Computed values

crystal & case & functional & remark & ¹¹⁵In nuclear quadrupole coupling constant (C_Q) [MHz] \\
\hline
InGaZnO4 with an amorphous structure & In atom (bonded to 6 O; to 5 O without the defect; 3.87 Å from the defect) at an O vacancy (charge +2; the missing O was bonded to 1 In, 2 Ga and 1 Zn; nearest metals In at 2.3 Å, Zn at 2.3 Å, Ga at 2.4 Å, Ga at 2.7 Å and Ga at 2.9 Å) & LAK on r²SCAN geometries & such values missed their lab check, which had only other elements; a learned potential made the glass; includes a lasting rearrangement of the glass & -188 \\